Calculated properties

compound & symmetry & system & method & remark & result \\
\hline
3-layer WS$_2$ with AbA CaC AbA stacking & - & sites labeled bottom to top, uppercase for anions and lowercase for cations & rev-vdW-DF2 with spin-orbit coupling & not checked against measurements & mean on-site electrostatic potential of layer 2 with respect to that of layer 1 (layers labeled from the bottom) 67.8 mV; mean on-site electrostatic potential of layer 3 with respect to that of layer 2 (layers labeled from the bottom) -67.8 mV \\
AlSb & F-43m & P on Al's site, neutral, 1e20 defects/cm³ & PBEsol (partly with r²SCAN force constants) + T-matrix and Boltzmann transport & the same calculation in r2SCAN missed its lab check; from a small supercell, whose images affect the defect strongly & lattice contribution to thermal conductivity at 300 K including boundary scattering with L$_b$ = 20 nm 3.59 W/(m K); lattice contribution to thermal conductivity at 300 K including boundary scattering with L$_b$ = 100 nm 6.54 W/(m K); lattice contribution to thermal conductivity at 300 K including boundary scattering with L$_b$ = 1000 nm 10.2 W/(m K) \\
silicon (100) surface, initially bare with p(2×2) buckled dimers, with 5.1 × 10¹⁴ Cl atoms/cm² adsorbed & - & removal of one surface atom as SiCl4(g), 1.18 nm² slab cell & rev-vdW-DF2//r²SCAN+rVV10 & not checked against measurements; an upper bound & energy required for removal at the least strongly held site found, any ligands being taken from the surface 5.34 eV \\
t-ZrO$_2$ (101) slab in vacuum (P42/nmc, 8 cation layers) & - & Miller indices refer to a 3.6 × 3.6 × 5.2 Å cell, 4 O per 45 Å² cell on each surface replaced by 2 F each & r²SCAN+rVV10 & not checked against measurements; it may have no barrier to the lower form; only metastable & interlayer relaxation between cation layers 7 and 8 relative to the bulk (numbered from the surface with the higher vacuum level) 5.4 % \\
the reaction CHOH* → HCO* + H* on Rh(211) & - & - & rev-vdW-DF2 & this method missed its lab check & intrinsic activation energy of the surface step, from the adsorbed reactant 0.64 eV \\
gas-phase dissociation SnCpCl3 → SnCl3 + Cp & - & - & PBE0-D3(BJ)//ωB97X-D3(BJ) & not checked against measurements & bond dissociation energy (BDE) at 0 K 2.13 eV \\
amorphous Al2O3 with 7.2 OH per nm² & - & reaction O-H* + Hf(NMe2)4 → O-Hf(NMe2)3* + HNMe2 (Hf(NMe2)4 = tetrakis(dimethylamido)hafnium) at a full inhibitor layer of ethanol (bound by EtOH + OH* → C2H5O* + H2O; 5.4 per nm²), less one molecule per cell,, 1.11 nm² cell, gas at 10 Pa & transition-state theory on ωB97M-V//r²SCAN+rVV10 & not checked against measurements; from a constrained structure, not a true saddle; one patch of a glass that a learned potential made; the slab has a lower form; with estimated vibrations & log10 of the surface reaction rate constant relative to the adsorbed state, k in s⁻¹, T = 250 °C -4.1 \\
reaction Ni(CH2CHCH2)Cp(g) + 2 SiH3CH3(g) → NiSi2(s) + 5 C2H2(g) + 6 H2(g) & - & - & ωB97M(2) with measured sublimation enthalpies and rev-vdW-DF2's formation energy of the solid & the same calculation in ωB97M-V missed its lab check & reaction enthalpy ΔH at T = 298 K 10.84 eV \\
OsAl & Pm$\bar{3}$m & chlorine trapped by the osmium vacancy, 8 Al and 5 Os around Cl, counting Os vacancy formation relative to pure Os, Cl supplied by HCl with loss of H$_2$ & RPBE on rescaled r²SCAN geometries & not checked against measurements & solution energy E$_{sol}$ excluding zero-point energy 4.06 eV; heat of solution with the ZPE correction calculated in r2SCAN 4.04 eV \\
layered hexagonal (held flat) Al0.75Sc0.25N with Ga on 16.7% of the cation sites & - & clamped to the wurtzite phase's (0001) plane at -2% biaxial strain, one quasi-random Al28Sc12Ga8N48 cell & r²SCAN+rVV10 & not checked against measurements & relative energy (wurtzite film = 0) 484.7 meV per formula unit \\
non-crystalline In–Ga–Zn oxide with [In]:[Ga]:[Zn] = 1:2:1 & - & Zn atom (bonded to 3 O; to 4 O without the defect; 1.56 Å from the defect) at an O vacancy (charge 0; the missing O was bonded to 1 Ga and 3 Zn; nearest metals Zn at 1.5 Å, Zn at 1.6 Å, Zn at 1.6 Å, Ga at 2.7 Å and In at 3.5 Å) & r²SCAN & not checked against measurements; a learned potential made the glass; with the core hole its sign may differ & initial-state Zn 1s core-level shift (CLS) from the mean Zn binding energy in the defect-free film 0.32 eV; change in the atom's initial-state Zn 1s binding energy on introducing the defect 0.54 eV \\
bare TiN(100) & - & reaction AlHMe2 → AlMe2* + H* (AlHMe2 = hydridodimethylaluminium), 1.16 nm² cell & rev-vdW-DF2//r²SCAN+rVV10 & r2SCAN+rVV10 missed its lab check on barriers & barrier height measured from the adsorbed state 1.78 eV; E$_{TS}$ relative to the separated reactants -0.45 eV \\
dissociative electron attachment to gas-phase MoClBr$_4$ yielding Cl⁻ and MoBr$_4$ & - & - & PBE0-D3(BJ)//ωB97X-D3(BJ) & not checked against measurements & thermochemical threshold at 0 K -1.68 eV \\
pristine Al(111) & - & N atom (in C2H6N; bonded to 2 C, and to 2 Al of the surface) of the adsorbed product of the step SiMe3* → SiMe2* + Me* (earlier: SiMe3(NMe2) dissociates at its bond to NMe2), surface concentration Γ = 0.91 nm⁻² & PBEsol ΔSCF on r²SCAN+rVV10 geometries & not checked against measurements; the product may have lower forms & N 1s BE shift from N attached to 2 C and one Si in TMSDMA vapor, after addition of the adsorbate-free substrate's work function -0.78 eV \\
clean monoclinic HfO$_2$($\bar{1}$11) surface & - & surface Hf atom (bonded to 6 O, and to N of the adsorbate; 0.8 Å below the adsorbate-free surface's top heavy atom) beside intact adsorbed SiMe2(NMe2)2, surface concentration Γ = 0.76 nm⁻² & r²SCAN ΔSCF on r²SCAN+rVV10 geometries & its lab check passed, but had no case like this; its calibration, in a metal, may not carry over; at best metastable, as a reacted form is lower; less sure for a transition metal in a compound & Hf 4f7/2 BE (vs. E$_{vac}$ of the adsorbate-free surface, one-point calibration to experiment) 21.44 eV \\
aluminum-doped tetragonal ZrO$_2$ (P42/nmc), 6.25% of cation sites, with O vacancies on 1.56% (compensating) plus 1.56% (uncompensated) of O sites & - & fully relaxed, single Zr$_{30}$Al$_2$O$_{62}$ SQS & r²SCAN+rVV10 & not checked against measurements & minimum pseudocubic lattice parameter 5.057 Å; length of the middle pseudocubic axis 5.060 Å; largest pseudocubic lattice parameter 5.180 Å \\